First-principles data

CuCrTe2 (P-4m2, No. 115), ultrathin sheet, 3-layer stack | rev-vdW-DF2 | work function 4.74 eV
Ag2NiSn (Pmn21, No. 31), (100) face, 6.8 Å thick | vdW-DF-C09 | work function 4.58 eV
GeBi2Te4 (R3m, No. 160), ultrathin sheet, 2-layer stack | rev-vdW-DF2 (remark: doubtful) | work function 4.46 eV
KTl2Bi (Fm-3m, No. 225), (110) face, 5.8 Å thick | PBE+D3 (remark: doubtful) | work function 2.98 eV
NiSi2 (Fm-3m, No. 225), (110) face, 11.4 Å thick | revPBE | work function 4.43 eV; vs experiment: NiSi2 (Fm-3m): work function 5.03 eV
TiPS3 (R-3, No. 148), ultrathin sheet, layer number N = 1 | LDA (remark: doubtful) | work function 4.32 eV
Fe2CoNi (Pmmm), (110) surface, 4.0 Å film | LDA | work function 4.85 eV
HfTiC (R3m, No. 160), (11-20) face, 4.8 Å thick | LDA | work function 3.08 eV
TaMoS4, P-on-S substitution (next to 1 Mo and 2 Ta) in a sheet, dopant: P, 4.17% | PBE | work function 5.92 eV
TaNb3N4 (Imm2, No. 44), (100) face, 5.9 Å thick | r2SCAN | work function 4.22 eV
AgCuPdSn (Pmn21, No. 31), (100) face, 6.8 Å thick | PBE | work function 4.56 eV
PtNiSi2 (Pmn21, No. 31), (100) face, 3.5 Å thick | LDA | work function 4.68 eV
TiS2 (P-3m1, No. 164), ultrathin sheet, layer number N = 1 | rVV10 (remark: doubtful) | work function 5.80 eV
Fe3Sn (Fm-3m, No. 225), (110) face, 8.4 Å thick | PBEsol | work function 4.61 eV
WSSe, Cl-on-S substitution in a sheet, 1/12 substitution | PBE (remark: doubtful) | work function 3.62 eV
Ti2PtNiSi2 (P21/m), (010) surface, 7.4 Å film | PBE | work function 4.45 eV
cubic YSn3, (111) face, 13.4 Å thick | WC | work function 3.98 eV
Ge5Si3C2 (R3m, No. 160), (11-20) face, 7.2 Å thick | PBEsol | work function 4.71 eV
RuNiSi2 (P21, No. 4), (001) face, 13.7 Å thick | PBEsol | work function 4.43 eV
Sb2SeTe2, P substituting for Se in a sheet, 25% P | PBEsol (remark: doubtful) | work function 5.01 eV
TiAu, film with its surfaces parallel to the (110) planes, roughly 7 angstroms thick | r2SCAN (remark: doubtful) | work function 4.06 eV
VWN2 (Imm2, No. 44), (100) face, 7.0 Å thick | PBEsol | work function 4.55 eV
awaruite (Ni3Fe), (111) face, 8.1 Å thick | r2SCAN | work function 5.10 eV
Pt4S4TeSe3, Ga-on-Pt substitution (next to 3 S and 3 Se) in a sheet, dopant: Ga, 8.33% | PBE (remark: doubtful) | work function 6.14 eV